Calculated properties

formula	space group	theory	strain at the best match to Co(0001) that keeps its symmetry [%]
iron chromium oxide Fe3CrO6	R32	r2SCAN+U	1.8